Computed values

AuCo6P4 in P-6m2, #187
functional: r2SCAN
electrons per atom (filled shells, Co 3d): 8.0
band centre from the Fermi level (filled shells, Co 3d): -2.30 eV
electrons per atom (filled shells, Au 5d): 9.5
band centre from the Fermi level (filled shells, Au 5d): -5.39 eV
electrons per atom (filled shells, P 3p): 3.7
band centre from the Fermi level (filled shells, P 3p): -5.81 eV

PaBi2Rb2S6 in C2/m, #12
functional: r2SCAN+rVV10
electrons per atom (filled shells, Rb 4p): 6.0
band centre from the valence band top (filled shells, Rb 4p): -12.14 eV
electrons per atom (filled shells, Bi 6s): 2.0
band centre from the valence band top (filled shells, Bi 6s): -11.26 eV
electrons per atom (filled shells, Bi 6p): 2.1
electrons per atom (filled shells, Pa 6d): 2.4